{"compound": "NiSi", "space_group": "Pnma", "system": "free-standing 0.67 nm thick (010) film, 4 atomic layers, with 3.5 Cl atoms/nm² adsorbed in an ordered layer on the top face", "method": "r2SCAN meta-GGA", "remark": "not checked against measurements", "adsorption energy per Cl atom (against ½ Cl2, negative if bound, without zero-point energy) [eV]": -2.27}
{"compound": "TiN", "space_group": "Fm-3m", "system": "free-standing 1.06 nm thick (100) film, 5 atomic layers, with 5.6 Cl atoms/nm² adsorbed in an ordered layer on the top face", "method": "PBEsol on rescaled r²SCAN geometries", "remark": "not checked against measurements", "adsorption energy per Cl atom (against ½ Cl2, negative if bound, without zero-point energy) [eV]": -1.99}